Calculated properties

Calculations on Y2NiAs2 (P6_3/mmc) with DFT-r2SCAN yield a V/N of 20.6 Å^3/atom. Calculations on LiInSnCl6 (P-31c) with r2SCAN+rVV10 yield a V/N of 24.8 Å^3/atom.